RPBE//rev-vdW-DF2 gives the reaction Ni(Cp)* → Ni(cyclo[CCHCHCHCH])* + H* on Al-terminated NiAl(100) a transition-state energy relative to the adsorbed reactant of 1.62 eV.
BEEF-vdW on rescaled rev-vdW-DF2 geometries predicts that subsurface C (interstitial) at stepped Rh(211) (most stable subsurface site at depths of 2.15 to 4.3 Å, 1.4 C per nm²) (remark: the same calculation in rev-vdW-DF2 missed its lab check on pure metals) has an E_abs(C) relative to gas-phase CH₄ minus 2 H₂ (negative = energetically favorable) of 2.09 eV and an energy difference ΔE with respect to C at the surface adsorption site of 1.01 eV.